{"compound": "HfZrO4", "space_group": "P21", "system": "Rh on Hf's site, an ordered alloy, in the growth that favours it most, with chemical potentials relative to the elements of -0.32 eV for Rh and -8.85 eV for Hf", "method": "r²SCAN with HSE06 band edges", "remark": "not checked against measurements", "defect formation energy ΔH_D,q (q = -4, E_F = E_V) [eV]": 16.12, "formation energy for E_F in the middle of the band gap [eV]": 0.81}